According to DFT-HSE06, aluminum at a substitutional site neighboring aluminum at a substitutional site in cubic diamond (C) (charge +1, spin 1/2, about Cs symmetry, nucleus: C with 3 C at 1.50 to 1.51 Å and 1 Al at 1.94 Å, with the most spin) has a carbon-13 contact hyperfine coupling of 69.6 MHz, an axial component b of the carbon-13 hyperfine tensor (A∥ = a + 2b) of 41.2 MHz, a site spin magnetisation (Voronoi-cell integration) of 0.346 electrons, a s-orbital spin population in the atom's PAW sphere of 0.017 electrons and a p-projected spin magnetization within the atom's PAW sphere of 0.222 electrons. According to PBEsol on HSE06 geometries, silicon-site phosphorus neighboring an interstitial fluorine atom in 4H-CSi (#186) (4H polytype, charge +1, spin 1/2, on the quasi-cubic site of Si, about C1 symmetry, nucleus: C with 4 Si at 1.87 to 1.89 Å, 2.68 Å from the atom with the most spin) (remark: this charge is never the stable one) has a carbon-13 contact hyperfine coupling of 34.5 MHz, an axial component b of the carbon-13 hyperfine tensor (A∥ = a + 2b) of 6.70 MHz and a site spin magnetisation (Voronoi-cell integration) of 0.067 electrons.